Simulation summary

compound, case, functional, remark, ΔBE(O 1s) vs. defect-free bulk [eV], O 1s initial-state CLS vs. defect-free bulk [eV], final-state contribution to the O 1s core-level shift relative to the perfect crystal [eV]
MgO, "Ti_Mg, charge +2, atom: O with 1 Ti at 1.99 Å and 5 Mg at 2.15 to 2.27 Å, 2.0 Å from the defect", r2SCAN ΔSCF, such values missed their lab check, 1.37, 1.85, -0.48